Calculated properties

α-cristobalite SiO2(101) with 4.9 single silanols per nm², band of the Si-O stretch of OH bonded to Si (mixed with the bend of OH bonded to Si; motion of the slab's own bonds; 6 modes per cell) at the reacting site before the step O-SiMe3* + Si2Cl6 → O-Si(SiCl3)Cl2* + SiMe3Cl (earlier: SiMe3(NMe2) binds at O-H and loses NMe2 as HNMe2; SiCl3 = trichlorosilyl), 1.6 nm² cell | PBEsol (remark: not checked against measurements; rough, from few k-points) | IR intensity per cell summed over both in-plane directions 660 km/mol